Crystal; Case; Theory; Remark; Result
CH3N(C)CHCH(O)N(CH2)CH3* → CH3N(C)CHCH(O)N(CH)CH3* + H* on Co(0001); -; r²SCAN+rVV10//rev-vdW-DF2; "the same calculation in rev-vdW-DF2 missed its lab check; its magnetic state may differ from rev-vdW-DF2's"; forward barrier Ea,fwd, referenced to the adsorbed reactant 0.81 eV
the reaction Rh(hfac)(CO)2* → Rh(hfac)(CO)* + CO* on Rh(111) precovered with 7.6 H per nm²; 1.57 nm² cell, hfac: hexafluoroacetylacetonate; optB88-vdW//rev-vdW-DF2; "the same calculation in rev-vdW-DF2 missed its lab check on clean surfaces' barriers; the barrier may be too high, as the path starts above the reactants' lowest state"; "forward barrier Ea,fwd, referenced to the adsorbed reactant 0.32 eV; apparent activation barrier, referenced to the gas-phase reactant -2.78 eV; ΔETS relative to the clean surface (gas-phase reference for both) 0.26 eV"
(CH3)3CNH2* → CH3C(CH2)(CH3)NH2* + H* on Cp-precovered Ir(111) (1.9 Cp/nm²); 1.61 nm² cell; RPBE//rev-vdW-DF2; the layer has a lower arrangement that the search missed; forward barrier Ea,fwd, referenced to the adsorbed reactant 1.21 eV
reaction SiH2I* → SiH2* + I* on Si-terminated ZrSi2(021) (axes c < a < b); -; optB88-vdW//rev-vdW-DF2; "the same calculation in rev-vdW-DF2 missed its lab check; a pose with a barely broken bond is lower"; forward barrier Ea,fwd, referenced to the adsorbed reactant 0.26 eV
reaction Hf(HN(CH3)2)(N(CH3)2)2(NH2)(Cp)* → Hf(N(CH3)2)2(NH2)(Cp)* + HN(CH3)2* on Hf/N-terminated HfN(100); -; r²SCAN+rVV10//rev-vdW-DF2; "the same calculation in rev-vdW-DF2 missed its lab check; only an estimate, as no saddle converged"; forward barrier Ea,fwd, referenced to the adsorbed reactant 0.32 eV
reaction Ni(acac)2* → Ni(CH3C(O)CC(CH3)O)(acac)* + H* on Al/Ni-terminated NiAl(110) precovered with 1.2 acac per nm²; 1.64 nm² cell, acac: acetylacetonate; optB88-vdW//rev-vdW-DF2; "the same calculation in rev-vdW-DF2 missed its lab check on clean surfaces' barriers; the barrier may be far too high, as the path may not begin at the reactant's lowest pose"; forward barrier Ea,fwd, referenced to the adsorbed reactant 2.06 eV
reaction Ru(dmpd)2* → Ru(dmpd)* + dmpd* on Ru(0001) precovered with 7.5 NH per nm²; 1.59 nm² cell, dmpd: 2,4-dimethylpentadienyl; rev-vdW-DF2; "this method missed its lab check on clean surfaces' barriers; the layer has a lower arrangement that the search missed; the saddle has no imaginary mode on a rigid slab; the saddle is mainly another motion than the bond's breaking"; "forward barrier Ea,fwd, referenced to the adsorbed reactant 1.76 eV; apparent activation barrier, referenced to the gas-phase reactant 1.50 eV"
reaction Co(acac)2* → Co(acac)* + acac* on Si-terminated CoSi2(111) precovered with 4.7 I per nm²; 1.49 nm² cell, acac: acetylacetonate; optB88-vdW//rev-vdW-DF2; "the same calculation in rev-vdW-DF2 missed its lab check on clean surfaces' barriers; getting through the layer probably has a higher barrier"; "forward barrier Ea,fwd, referenced to the adsorbed reactant 0.16 eV; apparent activation barrier, referenced to the gas-phase reactant -1.02 eV"